formula & system & functional & density of states within about 0.2 eV of the Fermi level [states/eV per atom] \\
\hline
NbWGe₂Si₂ & (100)-oriented film, about 12 Å thick (on the ordered crystal's own axes), with Pt for the outermost Ge & r²SCAN & 0.466 \\